Computed values

According to DFT-r2SCAN, Heusler LiNi2Sn (1 1 0) (10.6 Å thick film) has a work function Φ of 4.1 eV.

According to DFT-PBE, monoclinic Ti2SiGe (0 1 0) (C2/m, No. 12) (3.6 Å thick film) has a work function Φ of 4.1 eV.

At the DFT-PBE level, a (11-20) film of Li (thickness ≈ 8 Å) shows a work function Φ of 3.0 eV.

At the DFT (LDA) level, a sheet of orthorhombic MoReS4 (Pmma, No. 51) (2L) shows a work function Φ of 4.7 eV.

At the PW91 level, orthorhombic HfTiSi4 (0 1 0) (Amm2, No. 38) (5.4 Å thick film) shows a work function Φ of 4.5 eV.

According to DFT (LDA), monoclinic Co2GeSi (1 0 0) (P2_1, No. 4) (17.9 Å thick film) has a work function Φ of 4.8 eV.

According to DFT-PBE, the (010) surface of PtNiSi2 (Pmc21) (11.6 Å film) has a work function Φ of 4.7 eV.

According to DFT-PBE, rhombohedral SiC (11-20) (R-3m, No. 166) (9.3 Å thick film) has a work function Φ of 4.8 eV. As measured, SiC (phase not stated) has a work function of 3.5 eV (apparent (Richardson) work function, thermionic emission).